When cubic PuNi3 intermetallic (space group Pm-3m) is calculated with SevenNet-l3i5 (machine-learned potential), the formation energy is -0.06 eV/atom.
When orthorhombic Mo5Fe3 intermetallic (space group Cmmm) is calculated with TASK, the net magnetic moment is 0.87 μB/atom.
When Cs2LuScSe4 (space group R-3m) is calculated with SevenNet-0 (machine-learned potential), the formation energy is -1.65 eV/atom.
When Mg7Se5Te2 (space group R3m) (+2% uniaxial strain along [11-20], other dimensions held) is calculated with PET-OMat-S (machine-learned potential), the energy relative to the unstrained cell is 2.259 meV/atom and the uniaxial stress, positive in tension is 1.235 GPa.
We ran SCAN on monoclinic Fe3Co2PdNi6 intermetallic (space group Pm) and found that its net magnetic moment is 1.37 μB/atom.
We ran EAM (force field) on orthorhombic FeCo2Pt5 intermetallic (space group Cmmm) and found that its bulk modulus is 253 GPa.
We ran PBEsol+D3 on Ga2TeS (space group R3m) and found that its volume is 25.3 Å³/atom.
When tetragonal tin molybdenum sulfide SnMoS4 (space group I41md) is calculated with mBEEF, the density of states within about 0.4 eV of the Fermi level is 0.464 states/eV per atom.
We ran DFT (LDA) on Pb3Zn2SeTe4 (space group R3m) and found that its calculated band gap is 0.00 eV.
We ran DD-RSH-CAM on orthorhombic lanthanum gold selenide LaAuSe2 (space group Pnnm) and found that its calculated smallest direct gap is 2.630 eV.
When tetragonal lithium silver aluminum selenide LiAgAl2Se4 (space group I-4) is calculated with DFT-PBEsol, the mean electron effective mass is 0.18 m_e.
When tetragonal Cu2Al5 intermetallic (space group I4/mmm) is calculated with v2-sregTM, the density of states within about 0.2 eV of the Fermi level is 0.368 states/eV per atom.
We ran evGW@r²SCAN on orthorhombic In7P3As3Sb (space group Imm2) and found that its calculated band gap is 0.61 eV.
We ran PET-OMAD-S (machine-learned potential) on SrMoWS6 (space group C2/m) and found that its bulk modulus is 52 GPa.
We ran DFT-HSE06 on tetragonal Ca4BiS2Cl (space group I4/mmm) and found that its elastic constant C33 is 85.50 GPa, its elastic constant C44 is 23.93 GPa, its Poisson's ratio (Hill average) is 0.227, its longitudinal speed of sound in a polycrystal is 4.771 km/s, its transverse speed of sound in a polycrystal is 2.837 km/s and its elastic Debye temperature is 312.9 K.
When HfZr2Pd4As4 (space group Pm) (+0.75% uniaxial strain along [001]) is calculated with DFT-PBEsol, the energy relative to the unstrained cell is 0.538 meV/atom and the uniaxial stress, positive in tension is 1.352 GPa.